First-principles data

According to r2SCAN+rVV10 with HSE06 band edges, Fm-3m Ag(100) on I-43m Ca4Al6O13(100), fit 2 (remark: this method failed a lab check: a barrier's change between two metals on one substrate) has an electron barrier of 1.54 eV and a hole barrier of 4.06 eV.
At the r2SCAN+rVV10 with HSE06 band edges level, the ZnIn2Se4(100) [I-4]/MgO(100) [Fm-3m] heterojunction shows a valence offset (film less substrate) of -0.519 eV and a conduction offset (film less substrate) of -5.40 eV.